{"formula": "PbSe2", "sg": "P-3m1", "xc": "r2SCAN+rVV10", "formation energy [eV per atom]": -0.16}